{"formula": "cesium neptunium plutonium telluride Cs3NpPu3Te8", "sg": "No. 166", "xc": "r²SCAN+rVV10", "distance between the nearest neptunium and tellurium atoms [angstrom]": 3.08, "distance between the nearest plutonium and tellurium atoms [angstrom]": 3.14, "distance between the nearest cesium and tellurium atoms [angstrom]": 3.80}
{"formula": "Na2 O8 P2 V1", "sg": "No. 100", "xc": "r²SCAN+U", "distance between the nearest phosphorus and oxygen atoms [angstrom]": 1.49, "distance between the nearest vanadium and oxygen atoms [angstrom]": 1.59, "distance between the nearest sodium and oxygen atoms [angstrom]": 2.57}
{"formula": "Li2PbRuCl8", "sg": "P-1", "xc": "r²SCAN+rVV10", "distance between the nearest ruthenium and chlorine atoms [angstrom]": 2.30, "distance between the nearest lithium and chlorine atoms [angstrom]": 2.34, "distance between the nearest lead and chlorine atoms [angstrom]": 2.84}
{"formula": "C15H17N3O4", "sg": "P-1", "xc": "r²SCAN+rVV10", "distance between the nearest hydrogen and nitrogen atoms [angstrom]": 1.02, "distance between the nearest hydrogen and oxygen atoms [angstrom]": 1.03, "distance between the nearest carbon and hydrogen atoms [angstrom]": 1.08, "distance between the nearest carbon and oxygen atoms [angstrom]": 1.23, "distance between the nearest carbon and nitrogen atoms [angstrom]": 1.32, "closest C–C contact distance [angstrom]": 1.34}
{"formula": "tantalum manganese aluminum carbide Ta3MnAl2C", "sg": "No. 227", "xc": "r2SCAN", "distance between the nearest tantalum and carbon atoms [angstrom]": 2.20, "distance between the nearest manganese and aluminum atoms [angstrom]": 2.53}
{"formula": "Ti3InH", "sg": "Pm-3m", "xc": "r2SCAN", "distance between the nearest titanium and hydrogen atoms [angstrom]": 2.09, "distance between the nearest titanium and indium atoms [angstrom]": 2.95}
{"formula": "C22H30CdCl2N10O6S2", "sg": "No. 2", "xc": "r²SCAN+rVV10", "distance between the nearest nitrogen and hydrogen atoms [angstrom]": 1.02, "distance between the nearest carbon and hydrogen atoms [angstrom]": 1.08, "distance between the nearest oxygen and nitrogen atoms [angstrom]": 1.23, "distance between the nearest carbon and oxygen atoms [angstrom]": 1.24, "distance between the nearest carbon and nitrogen atoms [angstrom]": 1.29, "closest C–C contact distance [angstrom]": 1.38}
{"formula": "Ge2 Na2 O7 Sn2", "sg": "No. 147", "xc": "r2SCAN", "distance between the nearest germanium and oxygen atoms [angstrom]": 1.75, "distance between the nearest tin and oxygen atoms [angstrom]": 2.10, "distance between the nearest sodium and oxygen atoms [angstrom]": 2.44}
{"formula": "rubidium lead zinc iodide Rb2PbZnI6", "sg": "No. 146", "xc": "r²SCAN+rVV10", "distance between the nearest zinc and iodine atoms [angstrom]": 2.54, "distance between the nearest lead and iodine atoms [angstrom]": 3.01, "distance between the nearest rubidium and iodine atoms [angstrom]": 3.60}
{"formula": "Ca-Au compound Ca3Au2", "sg": "No. 127", "xc": "r2SCAN", "closest Au–Au contact distance [angstrom]": 3.01, "distance between the nearest calcium and gold atoms [angstrom]": 3.10}
{"formula": "gadolinium copper oxide GdCu2O4", "sg": "No. 88", "xc": "r2SCAN", "distance between the nearest copper and oxygen atoms [angstrom]": 1.88, "distance between the nearest gadolinium and oxygen atoms [angstrom]": 2.41}
{"formula": "rubidium protactinium fluoride Rb4PaF10", "sg": "No. 12", "xc": "r2SCAN", "closest F–F contact distance [angstrom]": 2.00, "distance between the nearest protactinium and fluorine atoms [angstrom]": 2.21, "distance between the nearest rubidium and fluorine atoms [angstrom]": 2.73}